compound	symmetry	case	theory	remark	E_form (E_F at midgap) [eV]
MgHg3Te4	P-43m	Te on Hg's site, in the growth that favours it most	r²SCAN+rVV10 with HSE06 band edges	-	1.57
Mg3SeS2	Immm	Li atom occupying a Mg lattice site (Li_{Mg}), 2a site, fractional coordinates 0, 0, 0, growth limit where the defect forms most readily	r²SCAN with HSE06 band edges	further charges may be stable	-0.27